Simulation summary

PdSi4P4 (P1), at T = 300 K; r2SCAN meta-GGA; lattice thermal conductivity: 12 W/(m K); isotopically pure lattice thermal conductivity: 12 W/(m K); lattice thermal conductivity in 100 nm grains: 5.3 W/(m K); lattice thermal diffusivity: 6.2 mm²/s; isochoric heat capacity: 1.91 MJ/(m³ K); heat capacity weighted anharmonic linewidth percent of frequency: 0.72
Zn4KSbO7 (P63mc), at T = 600 K; r2SCAN meta-GGA; lattice thermal conductivity (a): 2.4 W/(m K); lattice thermal conductivity (b): 2.4 W/(m K); lattice thermal conductivity (c): 2.2 W/(m K)
W2LuCsO8 (P2/c), at T = 300 K; r2SCAN meta-GGA; lattice thermal conductivity: 1.9 W/(m K); isotopically pure lattice thermal conductivity: 1.9 W/(m K); lattice thermal conductivity in 100 nm grains: 1.7 W/(m K); lattice thermal diffusivity: 0.91 mm²/s; isochoric heat capacity: 2.11 MJ/(m³ K); heat capacity weighted anharmonic linewidth percent of frequency: 2.6
SmMoO4F (P21/c), at 600 K; r2SCAN meta-GGA; lattice thermal conductivity: 1.2 W/(m K); isotopically pure lattice thermal conductivity: 1.2 W/(m K); lattice thermal conductivity in 100 nm grains: 1.1 W/(m K); lattice thermal diffusivity: 0.48 mm²/s; isochoric heat capacity: 2.58 MJ/(m³ K); heat capacity weighted anharmonic linewidth percent of frequency: 8.0
CuGd2KS4 (Cmcm), at T = 300 K; r2SCAN meta-GGA; lattice thermal conductivity (a): 4.5 W/(m K); lattice thermal conductivity (b): 2.1 W/(m K); lattice thermal conductivity (c): 2.4 W/(m K)
CrB-type yttrium monosilicide (Cmcm), at T = 600 K; r2SCAN meta-GGA (remark: metallic, and in good metals electrons carry most of the heat; by r2SCAN, their part is 31 W/(m K) at 300 K; the lattice part leaves out scattering by electrons, so may be too high); lattice thermal conductivity (a): 10 W/(m K); lattice thermal conductivity (b): 7.3 W/(m K); lattice thermal conductivity (c): 9.7 W/(m K)
SrCo3(P2O7)2 (P21/c), at 300 K; r²SCAN+U; lattice thermal conductivity (a): 2.9 W/(m K); lattice thermal conductivity (b): 2.7 W/(m K); lattice thermal conductivity (c): 3.1 W/(m K)
In2CrTeO8 (Cmmm), at 600 K; r2SCAN meta-GGA; lattice thermal conductivity (a): 9.7 W/(m K); lattice thermal conductivity (b): 5.6 W/(m K); lattice thermal conductivity (c): 9.8 W/(m K)